clean AlN(10-10), surface Al atom (bonded to 3 N, and to O of the adsorbate; level with the adsorbate-free surface's top heavy atom) beside intact adsorbed acetic acid, adsorbate coverage of 1.08 per nm² by r2SCAN ΔSCF on r2SCAN+rVV10 geometries (remark: its lab check passed, but had no case like this; its calibration, in a metal, may not carry over; at best metastable, as a reacted form is lower) -> E_B(Al 2p3/2) (adsorbate-free surface E_vac = 0, calibrated to one experimental line) 78.07 eV
bare α-Al2O3(0001), surface Al atom (bonded to 3 O, and to F of the adsorbate; 0.3 Å above the adsorbate-free surface's top heavy atom) beside reacted CF3COOH (split into C2F3O2 (on Al) and H (on O)), coverage 0.73 per nm² by HSE06 ΔSCF on r2SCAN+rVV10 geometries (remark: its lab check passed, but had no case like this; its calibration, in a metal, may not carry over; other products may be lower) -> E_B(Al 2p3/2) (adsorbate-free surface E_vac = 0, calibrated to one experimental line) 79.06 eV
clean RuAl(110), surface Al atom (bonded to 6 Ru and 4 Al, and to Hf of the adsorbate; 0.1 Å above the adsorbate-free surface's top heavy atom) beside intact adsorbed HfCp(NMe2)3, adsorbate coverage of 1.00 per nm² by PBEsol ΔSCF on r2SCAN+rVV10 geometries (remark: its lab check passed, but had no case like this; partly dissociated, with a bond stretched by over 18%; its calibration, in a metal, may not carry over; at best metastable, as a reacted form is lower) -> Al 2p3/2 binding energy (referenced to the Fermi level, calibrated to one measured line) 72.13 eV
Si(100)-(2×1) with every dimer capped by one OH and one H, the OH groups aligned on one side of the row, Al atom (bonded to 2 C and Cl, and to O of the surface) of intact adsorbed AlMe2Cl, adsorbate coverage of 0.85 per nm² by HSE06 ΔSCF on r2SCAN+rVV10 geometries (remark: its lab check passed, but had no case like this; its calibration, in a metal, may not carry over) -> E_B(Al 2p3/2) (adsorbate-free surface E_vac = 0, calibrated to one experimental line) 77.79 eV